Simulation summary

Crystal; Symmetry; Case; Theory; Remark; Result
zinc-blende SnC; F-43m; (110) surface, 3.6 Å film, hydrogen-capped; GGA-PBEsol; -; "distance between the slab's top and bottom atomic planes, not counting H 1.791 angstrom; minimum interatomic distance excluding H atoms 2.156 angstrom"
tetragonal NbP(110); I41md, #109; film thickness 4.7 Å; r2SCAN+rVV10; -; workfunction 4.70 eV
rhombohedral HfSiC2(11-20); R3m, #160; film thickness 6.6 Å; HSE06@PBE; -; electron affinity 2.60 eV
monoclinic ZrPtS2Se2; Pm, #6; ultrathin sheet, 2-layer-thick film; PET-MAD-S 1.6+D3(BJ) (machine-learned potential); -; cleavage energy E_cl 0.39 J/m²
hexagonal Ta2V3Si(10-10); P63/mmc, #194; film thickness 4.3 Å; GGA-PBE; -; surface energy γ 2.91 J/m²
trigonal Sc3In2AlN6; P3m1, #156; neutral nitrogen-site vacancy (VN) (site 4 of 6), supercell size: 36 atoms; GGA-PBE; -; "average outward relaxation of the first-neighbor shell around the defect 0.125 angstrom; largest host-atom relaxation distance 0.201 angstrom"
tetragonal Ga2AlP3; I-4m2, #119; -; r²SCAN; -; ε_s 10.7
SrCu2Ga; R-3m; (11-20) surface, 6.4 Å film; r²SCAN; -; workfunction 3.50 eV
rhombohedral PbFe2SnO6; R3, #146; aluminum dopant on a lead site (AlPb), 1 of 4 replaced; GGA-PBEsol; doubtful; "net spin magnetisation per cell 0.201 μB; maximum atom-resolved spin moment 3.634 μB"
hexagonal Sr2Y2CP2; P-6m2, #187; -; GGA-PBEsol; -; average DOS within approximately ±0.4 eV of the Fermi level 0.277 states/eV per atom
rhombohedral CsKH2; R-3m, #166; barium dopant on a cesium site (BaCs), 1 of 7 replaced; PBE+D3(BJ); doubtful: the k-mesh, or the interpolation on it, may be too coarse; "net spin magnetisation per cell 0.273 μB; maximum atom-resolved spin moment 0.015 μB"
tetragonal MoGeSi(110); I4mm, #107; film thickness 6.9 Å; GGA-PBEsol; -; surface energy γ 2.17 J/m²